First-principles data

When a single Ag adatom on bare CoSi2(111), ending in a Si-Co-Si trilayer is calculated with rev-vdW-DF2 (remark: the same calculation in r2SCAN+rVV10 missed its lab check on metal adatoms), the adatom adsorption energy, E_ads = E(slab+atom) − E(slab) − E(atom) is -2.941 eV. We ran RPBE on a lone S ad-atom on Cu(100) (remark: not checked against measurements) and found that its adatom adsorption energy, E_ads = E(slab+atom) − E(slab) − E(atom) is -4.467 eV. When a single Al adatom on a MoTe2 monolayer is calculated with rev-vdW-DF2 (remark: the same calculation in r2SCAN+rVV10 missed its lab check on metal adatoms; the program warned about an electronic state), the adatom adsorption energy, E_ads = E(slab+atom) − E(slab) − E(atom) is -1.334 eV. We ran HSE06+D3(BJ)//r2SCAN+rVV10 on a single Ni adatom on uncoated MgO(100) (remark: the same calculation in r2SCAN+rVV10 missed its lab check on metal adatoms; D3's coefficients switch near this geometry) and found that its adatom adsorption energy, E_ads = E(slab+atom) − E(slab) − E(atom) is -1.324 eV. When a single Mn adatom on Rh(100) is calculated with DFT-PBEsol (remark: the same calculation in r2SCAN+rVV10 missed its lab check on metal adatoms), the adatom adsorption energy, E_ads = E(slab+atom) − E(slab) − E(atom) is -4.490 eV. When a single Al adatom on Ag(111) under 3% of biaxial compression is calculated with DFT-PBEsol (remark: the same calculation in r2SCAN+rVV10 missed its lab check on metal adatoms), the adatom adsorption energy, E_ads = E(slab+atom) − E(slab) − E(atom) is -2.779 eV. When a single Mg adatom on uncoated TaC(100) is calculated with r2SCAN+rVV10 (remark: this method missed its lab check on metal adatoms), the adatom adsorption energy, E_ads = E(slab+atom) − E(slab) − E(atom) is -1.255 eV. We ran r2SCAN+rVV10 on a single Bi adatom on W(100) (remark: this method missed its lab check on metal adatoms; the program warned about an electronic state; the slab's magnetism may be an artefact) and found that its adatom adsorption energy, E_ads = E(slab+atom) − E(slab) − E(atom) is -4.963 eV. We ran r2SCAN+rVV10 on a single B adatom on bare NiAl(110) (remark: not checked against measurements) and found that its adatom adsorption energy, E_ads = E(slab+atom) − E(slab) − E(atom) is -5.635 eV. When a single N adatom on uncoated GaAs(110) is calculated with rev-vdW-DF2 (remark: not checked against measurements; the adatom is metastable, as it's lower once it enters or rearranges the surface), the adatom adsorption energy, E_ads = E(slab+atom) − E(slab) − E(atom) is -3.014 eV. When a lone B ad-atom on Ru(10-10) is calculated with r2SCAN+rVV10 (remark: not checked against measurements; the slab's magnetism may be an artefact), the adatom adsorption energy, E_ads = E(slab+atom) − E(slab) − E(atom) is -6.666 eV. We ran RPBE on a single S adatom on uncoated RuAl(110) (remark: not checked against measurements) and found that its adatom adsorption energy, E_ads = E(slab+atom) − E(slab) − E(atom) is -4.778 eV. When a lone Mg ad-atom on Zr(0001) is calculated with RPBE (remark: the same calculation in r2SCAN+rVV10 missed its lab check on metal adatoms; the program warned about an electronic state; the slab's magnetism may be an artefact), the adatom adsorption energy, E_ads = E(slab+atom) − E(slab) − E(atom) is -1.495 eV. When a single Pt adatom on Pt(111) with a quarter monolayer of N is calculated with RPBE (remark: the same calculation in r2SCAN+rVV10 missed its lab check on metal adatoms; the added element's arrangement is assumed), the adatom adsorption energy, E_ads = E(slab+atom) − E(slab) − E(atom) is -3.145 eV. When a single S adatom on a WSe2 monolayer is calculated with HSE06+D3(BJ)//r2SCAN+rVV10 (remark: not checked against measurements), the adatom adsorption energy, E_ads = E(slab+atom) − E(slab) − E(atom) is -1.739 eV. We ran rev-vdW-DF2 on a single P adatom on uncoated GaN(10-10) (remark: not checked against measurements) and found that its adatom adsorption energy, E_ads = E(slab+atom) − E(slab) − E(atom) is -2.958 eV.